Within RPBE, Cd1 Pb2 Se3 [P3̄m1, #164] is found to have a calculated smallest direct gap of 0.764 eV.
Within PBEsol+D3(BJ)+SOC, Al4SbAs3 [P-43m] is found to have an electron effective mass of 0.14 m_e.
Within PET-OMat-S+D3(BJ) (machine-learned potential), ordered SnS₁.₂₅Se₀.₇₅ [P3m1, #156] is found to have a lowest optical phonon at the zone centre (negative if imaginary) of 17.81 cm⁻¹.
ordered CaBr₁.₅Cl₀.₅ [Pm, #6] (-1.2% [001] uniaxial strain) was studied in r2SCAN, where its volume equals 31.8 Å³/atom.
Hf1 N3 Zr2 [P3̄m1, #164] was studied in LAK, where its density of states within about 0.4 eV of the Fermi level equals 0.292 states/eV per atom.
ordered GaSe₀.₇₅S₀.₂₅ [P3m1, #156] was studied in LDA (remark: doubtful: it includes the strain energy of another functional's geometry), where its formation energy equals -0.58 eV/atom.
Ba1 Hf1 O6 Sr1 Zr1 [F4̄3m, #216] was studied in PBEsol, where its volume equals 14.2 Å³/atom.
As2 Na2 Sn1 [Ibam, #72] was studied in r2SCAN, where its density equals 3.711 g/cm³, its mean distance to the nearest neighbour equals 2.741 Å, its lattice constant a equals 7.222 Å, its lattice constant b equals 11.29 Å, its lattice constant c equals 6.902 Å and its mean distance from the Na site to its 10 nearest neighbours equals 3.478 Å.
Within TPSS, barium hafnium sulfide [P4mm, #99] is found to have a calculated smallest direct gap of 1.106 eV.
bismuth oxyselenide [I4/mmm, #139] (+0.75% [001] uniaxial strain) was studied in PBEsol, where its lowest optical phonon at the zone centre (negative if imaginary) equals 57.40 cm⁻¹.
Al2 Ir1 Pt1 [P4/mmm, #123] was studied in PBEsol, where its formation energy equals -0.92 eV/atom.
Within PBEsol, HfZrO4 [P21/c] is found to have a volume of 12.6 Å³/atom.
As measured, unstrained HgI2 (red, P42/nmc) has a highest zone-centre phonon of 144 cm⁻¹ (single crystal, B1g mode; some weaker modes not observed, Raman). alpha-mercury(II) iodide (-2.4% (001) biaxial strain) was studied in PBE+D3(BJ) (remark: without LO-TO splitting), where its highest zone-center phonon equals 137 cm-1.
Within PBE, B11 TiAg [P4/nmm, #129] (under biaxial strain of +1.6% in the (110) plane, other dimensions fixed) is found to have a density of states within about 0.2 eV of the Fermi level of 0.505 states/eV per atom, a mean Fermi velocity of 3.610 10⁵ m/s, an energy relative to the unstrained cell of 5.909 meV/atom and a mean in-plane stress, positive in tension of 3.109 GPa.
Mo1 W2 Zr1 [P2/m, #10] (+1.5% shear deformation between [001] and [010]) was studied in RPBE, where its calculated band gap equals 0.00 eV.
Pt4 S3 Se4 Te1 [Pm, #6] (-1% (001) biaxial strain) was studied in rev-vdW-DF2, where its volume equals 21.3 Å³/atom.